Al5 Mn2 in P4/mbm, tetragonal, point defect Zn(Mn), doped with 12.5% zinc by DFT-PBE -> a 8.820 Å, lattice constant c 2.703 Å, ⟨d⟩ from the doped site to its 12 NNs 2.730 Å, relative change in mean atomic volume 0.943 %
monoclinic HfO2 in P21/c, monoclinic, neutral point defect Hf(i), Hf-rich environment, 24 atoms per supercell by PBE+rVV10L (remark: doubtful: it includes the strain energy of another functional's geometry) -> ΔEf 5.74 eV
Hf2 S8 Ti1 Zr1, freestanding sheet by DFT (r2SCAN) -> mixing energy relative to isostructural Hf3TiS8 and Zr3TiS8 sheets 0.686 meV per atom
TiHfCN in R3m, (11-20) surface, 6.3 Å film by DFT-PBEsol -> vacuum work function 3.14 eV
Ag2S in Cmcm, (100) surface, 4.7 Å film by DFT-PBEsol -> average nearest-neighbour interatomic distance 2.358 Å, slab thickness d between the centres of the outermost atoms 3.827 Å, closest atom–atom distance 2.345 Å
Cu1 Ti1 in P-6m2, hexagonal by DFT-PBE -> N(E) within ~0.2 eV of EF 1.085 states/eV per atom, average Fermi velocity 2.904 10⁵ m/s
(110)-oriented zincblende SiGe surface, 21.8 Å layer with hydrogen surface passivation by DFT-PBEsol -> conduction band minimum below the vacuum level 3.68 eV
Bi1 Sb1 Se1 Te2, freestanding sheet by hybrid DFT (HSE06) (remark: doubtful) -> ionisation energy 5.62 eV